- amorphous SiO2 with 4.1×10¹⁴ OH/cm², reaction O-H* + MoO2Cl2 → O-MoO2Cl* + HCl at a full inhibitor layer of (diethylamino)trimethylsilane (bound by SiMe3(NEt2) + H* → SiC3H9* + C4H11N; 2.8 per nm²), less one molecule per cell,, 1.45 nm² surface unit cell: r2SCAN+rVV10 (remark: one patch of a glass that a learned potential made; the slab has a lower form) reacting H-Cl distance at the transition state 1.51 Å, reacting Mo-O distance at the transition state 2.05 Å, reacting O-H distance at the transition state 1.27 Å, reacting Mo-Cl distance at the transition state 2.78 Å